Simulation summary

reaction Ir(EtCp)(cod)* → Ir(cyclo[C(CHCH3)CHCHCHCH])(cod)* + H* on Ir(211) precovered with 7.7 NH per nm², 1.82 nm² cell, cod: 1,5-cyclooctadiene
functional: r2SCAN+rVV10//rev-vdW-DF2
remark: the same calculation in rev-vdW-DF2 missed its lab check on clean surfaces' barriers; an adsorbed state may be short-lived
activation barrier from the adsorbed reactant: 1.39 eV

CH3CH2I* → CH3CHI* + H* on acac-precovered Rh(111) (1.9 acac/nm²), 1.57 nm² cell, acac: acetylacetonate
functional: r2SCAN+rVV10//rev-vdW-DF2
remark: the same calculation in rev-vdW-DF2 missed its lab check on clean surfaces' barriers; the slab's lower magnetic state isn't used
activation barrier from the adsorbed reactant: 0.73 eV
reverse activation barrier from the separately adsorbed products: 0.76 eV

the reaction (CH3)2NNH2* → CH3N(CH2)NH2* + H* on Ru(0001) precovered with 9.8 NH per nm², 1.02 nm² cell
functional: r2SCAN+rVV10//rev-vdW-DF2
remark: the same calculation in rev-vdW-DF2 missed its lab check on clean surfaces' barriers; the layer rearranges into a higher form than its reference, and a lower one may exist
activation barrier from the adsorbed reactant: 0.84 eV
energy of the transition state relative to the gas-phase reactant: 0.10 eV